* EI fragmentation MoF3(NH2) + e⁻ → [NH2]⁺ + MoF3 + 2e⁻ (gas phase): PBE0-D3(BJ)//ωB97X-D3(BJ) (remark: not checked against measurements) thermodynamic threshold energy at 0 K 13.96 eV
* the reaction CHCHCHCHC* → CHCHCH* + CHC* on Al/Ni-terminated NiAl(110): rev-vdW-DF2 (remark: not checked against measurements) surface reaction energy ΔE, each adsorbate in its own cell 0.59 eV
* H/Si(111) at a coverage of one H on each first-layer Si, reaction Si-H* + GaMe3 → Si-GaMe2* + CH4 (ligand exchange on a hydrogen-ended surface), simulation cell of area 1.15 nm²: HSE06-D3(BJ)//r2SCAN+rVV10 (remark: its k-points omit Γ, so the gap may be too wide) calculated E_gap (thin slab, incl. surface states, before reaction) 1.85 eV, vacuum-aligned highest occupied eigenvalue of the initial slab -5.27 eV, E_LUMO − E_vac of the slab before reaction -3.42 eV, calculated thin-slab E_g at the TS including surface states 1.85 eV, calculated band gap of the thin slab after the reaction step (surface states included, any gas-phase product removed) 1.85 eV, position of the slab's highest filled level on the vacuum scale following the reaction and release of any volatile product -5.08 eV
* amorphous Ga-Zn oxide (Ga:Zn = 5:1), O atom (bonded to 3 Ga; 3.01 Å from the defect) at an O vacancy holding one H (charge -1; as H on metal; the missing O was bonded to 3 Ga; nearest metals Ga at 1.5 Å, Ga at 1.7 Å, Ga at 1.9 Å, Ga at 3.3 Å and Ga at 3.5 Å): LAK on r2SCAN geometries (remark: such values missed their lab check; a learned potential made the glass; metals trap two of the electrons, and in HSE06 such forms are almost never as stable as charge +1) NQCC C_Q for ¹⁷O 5.20 MHz
* SiHCl3 adsorbed on TiN(111), with a full layer of NH in the places of the next N, coverage 1.08 per nm², intact: r2SCAN+rVV10 (remark: an idealized termination) substrate deformation energy E_def,sub 0.00 eV, deformation energy of the adsorbate 0.00 eV, interaction energy between the deformed adsorbate and the deformed surface -0.39 eV, adsorption energy contribution from nonlocal vdW correlation -0.31 eV, ZPE change on adsorption 0.01 eV, highest harmonic wavenumber of the adsorbate 2297 1/cm
* amorphous Si36O75H6 cell representing SiO2 with one OH per six silicon atoms, one H2 molecule: transition-state theory on r2SCAN+rVV10 (remark: not checked against measurements; the glass is a bond-switching model; uncertain by an order of magnitude or more; a real film may be far more permeable) median log10 gas permeability over 5 cells (mol·m⁻¹·s⁻¹·Pa⁻¹, dilute limit, 25 °C) -20.0, median log10 gas permeability over 5 cells (mol·m⁻¹·s⁻¹·Pa⁻¹, dilute limit, 200 °C) -17.5, median log10 gas permeability over 5 cells (mol·m⁻¹·s⁻¹·Pa⁻¹, dilute limit, 400 °C) -16.2
* β-trisilicon tetranitride, N_Si defect, net spin moment: 1 μB for charge +2, 0 μB for charge +1: HISS mass-weighted lattice relaxation ΔQ between the +2 and +1 charge states 4.34 amu^½ Å, largest single-atom relaxation between charge states +2 and +1 0.73 Å
* SiO2 (amorphous, free surface OH: 1.4 nm⁻²), etch step (*O)3Si(OH) + HF(g) + HF(g) → (*O)2SiF(OH) + *OH + HF(g) (HF breaking the Si-O back bond, with a second HF as the proton's relay), four-coordinate Si site, Si-O = 1.62/1.63/1.65/1.66 Å in the initial state, 1.66 Å bond dissociates, 1.45 nm² periodic cell: RPBE//r2SCAN+rVV10 (remark: r2SCAN+rVV10 missed its lab check on barriers; a higher saddle may lie on the way; one patch of a glass that a learned potential made; one site of one small amorphous model; the surface is metastable, as it has a lower form) transition-state energy relative to the separated reactants 0.25 eV, E_a,rev (from adsorbed products) 1.85 eV
* gaseous HfH3, name: hafnium trihydride: ωB97X-D3(BJ) ZPE correction 0.393 eV
* amorphous InGaZnO4 of low density (5.24 g/cm³), O atom (bonded to 2 Ga and 1 Zn; 2.99 Å from the defect) at an O vacancy (charge +2; the missing O was bonded to 2 In and 2 Zn; nearest metals In at 2.0 Å, Zn at 2.2 Å, Zn at 2.3 Å, Ga at 3.4 Å and Ga at 3.8 Å): HSE06 on r2SCAN geometries (remark: such values missed their lab check; a learned potential made the glass; includes a lasting rearrangement of the glass) NQCC C_Q for ¹⁷O 4.13 MHz
* Hf0.75Zr0.25O2 in the monoclinic P21/c structure with 3.12% O-site vacancies, uncompensated, no applied stress, one SQS realization with cell contents Hf24Zr8O62: HSE06 (remark: not checked against measurements) average low-frequency dielectric constant at constant strain 17.6, ε_∞ (mean) 4.65, smallest principal component of the clamped static dielectric tensor 14.8, intermediate principal static dielectric constant (strain-clamped) 18.0, largest principal low-frequency dielectric constant, clamped (fixed strain) 20.0
* cod adsorbed on Rh(111), cod: 1,5-cyclooctadiene: rev-vdW-DF2 (remark: this method missed its lab check) chemisorption or physisorption energy (negative if bound) -2.06 eV, E_f (vs. CH4(g), H2(g)) 6.13 eV